crystal; space group; case; method; result
Ni4Ag5; #139; on the lattice of Ni4Cu5; PBEsol; "stiffness matrix element C33 581.8 GPa; stiffness matrix element C44 213.0 GPa; isotropic Poisson ratio (VRH) 0.377; speed of sound (longitudinal, polycrystalline) 7.071 km/s; polycrystalline transverse sound velocity 3.139 km/s; Debye temperature (elastic) 476.6 K"
CdNi2Br6; #162; -; LDA; "stiffness matrix element C33 34.47 GPa; stiffness matrix element C44 5.71 GPa; isotropic Poisson ratio (VRH) 0.317"
TlIn4I5; #166; -; PBEsol0; "stiffness matrix element C33 20.73 GPa; stiffness matrix element C44 14.24 GPa; isotropic Poisson ratio (VRH) 0.326; speed of sound (longitudinal, polycrystalline) 2.229 km/s; polycrystalline transverse sound velocity 1.133 km/s; Debye temperature (elastic) 109.9 K"
Nb4Co3; P6/mmm; -; HSE06; "stiffness matrix element C33 456.5 GPa; stiffness matrix element C44 86.26 GPa; isotropic Poisson ratio (VRH) 0.274; speed of sound (longitudinal, polycrystalline) 6.533 km/s; polycrystalline transverse sound velocity 3.644 km/s; Debye temperature (elastic) 498.7 K"
EuNiGa6; #123; -; HSE06; "stiffness matrix element C33 150.3 GPa; stiffness matrix element C44 32.52 GPa; largest local spin magnetic moment μ_spin 6.967 μB; isotropic Poisson ratio (VRH) 0.268; speed of sound (longitudinal, polycrystalline) 4.232 km/s; polycrystalline transverse sound velocity 2.383 km/s"
Cs2NiBrCl5; #107; -; PBEsol; "stiffness matrix element C33 16.28 GPa; stiffness matrix element C44 7.25 GPa; isotropic Poisson ratio (VRH) 0.271; speed of sound (longitudinal, polycrystalline) 2.344 km/s; polycrystalline transverse sound velocity 1.313 km/s; Debye temperature (elastic) 141.7 K"
CaHgGe; P63/mmc; -; PBEsol; "stiffness matrix element C33 60.36 GPa; stiffness matrix element C44 39.71 GPa; isotropic Poisson ratio (VRH) 0.284; speed of sound (longitudinal, polycrystalline) 3.774 km/s; polycrystalline transverse sound velocity 2.072 km/s; Debye temperature (elastic) 242.6 K"
CoWAs2; P63/mmc; -; HSE06; "stiffness matrix element C33 334.1 GPa; stiffness matrix element C44 163.5 GPa; isotropic Poisson ratio (VRH) 0.260; speed of sound (longitudinal, polycrystalline) 5.629 km/s; polycrystalline transverse sound velocity 3.207 km/s; Debye temperature (elastic) 434.3 K"
IrO2; P42/mnm; -; PBEsol; "stiffness matrix element C33 667.1 GPa; stiffness matrix element C44 112.2 GPa; isotropic Poisson ratio (VRH) 0.344"
Ti2MnPt2CuAl2; #115; -; r2SCAN; "stiffness matrix element C33 258.4 GPa; stiffness matrix element C44 114.5 GPa; isotropic Poisson ratio (VRH) 0.306; speed of sound (longitudinal, polycrystalline) 5.604 km/s; polycrystalline transverse sound velocity 2.960 km/s; Debye temperature (elastic) 409.2 K"
Ti2N2Se; P-3m1; -; HSE06; "stiffness matrix element C33 284.8 GPa; stiffness matrix element C44 98.31 GPa; isotropic Poisson ratio (VRH) 0.288; speed of sound (longitudinal, polycrystalline) 7.330 km/s; polycrystalline transverse sound velocity 3.998 km/s; Debye temperature (elastic) 569.9 K"
Mo2CrTaN4; P-3m1; -; HSE06; "stiffness matrix element C33 791.4 GPa; stiffness matrix element C44 235.7 GPa; isotropic Poisson ratio (VRH) 0.221; speed of sound (longitudinal, polycrystalline) 8.045 km/s; polycrystalline transverse sound velocity 4.812 km/s; Debye temperature (elastic) 745.4 K"
ScRuAl5; #123; -; r2SCAN; "stiffness matrix element C33 189.3 GPa; stiffness matrix element C44 86.94 GPa; isotropic Poisson ratio (VRH) 0.230; speed of sound (longitudinal, polycrystalline) 7.208 km/s; polycrystalline transverse sound velocity 4.270 km/s; Debye temperature (elastic) 548.2 K"
Ti2IrSi2; #127; -; PBEsol; "stiffness matrix element C33 272.2 GPa; stiffness matrix element C44 127.0 GPa; isotropic Poisson ratio (VRH) 0.236; speed of sound (longitudinal, polycrystalline) 6.746 km/s; polycrystalline transverse sound velocity 3.964 km/s; Debye temperature (elastic) 538.0 K"
CoPtNi2Si4; #107; -; PBEsol; "stiffness matrix element C33 235.2 GPa; stiffness matrix element C44 50.48 GPa; isotropic Poisson ratio (VRH) 0.355; speed of sound (longitudinal, polycrystalline) 5.513 km/s; polycrystalline transverse sound velocity 2.615 km/s; Debye temperature (elastic) 383.5 K"
Zr2WAl2; P4/mbm; -; HSE06; "stiffness matrix element C33 212.6 GPa; stiffness matrix element C44 120.3 GPa; isotropic Poisson ratio (VRH) 0.248; speed of sound (longitudinal, polycrystalline) 5.906 km/s; polycrystalline transverse sound velocity 3.418 km/s; Debye temperature (elastic) 428.1 K"